Computed values

| Compound | Symmetry | Theory | Largest ωLO among the polar modes [1/cm] |
|---|---|---|---|
| Li2 Nb1 O6 Ta1 | P4mm | DFT-r2SCAN | 938 |
| O9 Rh2 Se3 | P6_3/m | DFT-r2SCAN | 879 |
| EuI2 | P21/c | r2SCAN+rVV10 and HSE06 | 136 |
| hexagonal caesium cadmium chloride | - | r2SCAN and r2SCAN+rVV10 | 294 |
| NaZn2(HPO4)(PO4) | P-1 | DFT-r2SCAN | 3192 |
| Zr(AsO4)F | C2/m | DFT-r2SCAN | 1046 |
| Suzuki phase Na6CdCl8 | - | DFT-r2SCAN | 253 |
| La4 O4 S1 Se2 | Amm2 | DFT-r2SCAN | 516 |
| Bi13 O20 | I23 | r2SCAN and HSE06 | 620 |
| Ir1 Mn1 Si1 Ti1 | F-43m | DFT-r2SCAN | 404 |
| As2 Bi1 O8 Y1 | I-4m2 | DFT-r2SCAN | 915 |
| Al1 Mg1 Rh1 Zr1 | F-43m | DFT-r2SCAN | 339 |
| NaP (sodium monophosphide) | P2_12_12_1 | DFT-r2SCAN | 397 |
| CaCr2O7 (calcium bichromate) | P2_1 | DFT-r2SCAN | 1077 |
| N10 Si7 Sr1 | Pc | DFT-r2SCAN | 1218 |
| Al4 O11 Y4 | Pm | DFT-r2SCAN | 750 |
| Na4 O12 Si3 Zr2 | R-3c | DFT-r2SCAN | 1104 |
| Ir1 La1 Ni1 O6 | P312 | r2SCAN+U and HSE06 | 699 |
| chalcopyrite magnesium germanium diarsenide | - | DFT-r2SCAN | 322 |
| Al1 As1 Ga2 Te3 | Cm | r2SCAN and r2SCAN+rVV10 | 377 |
| Mn3 O7 Zn1 | R-3 | r2SCAN+U and HSE06 | 732 |
| K6InTe4Cl | P63mc | r2SCAN and r2SCAN+rVV10 | 189 |
| Sr2CaWO6 | P21/c | DFT-r2SCAN | 729 |
| HgCd3Se4 | P-43m | r2SCAN and r2SCAN+rVV10 | 199 |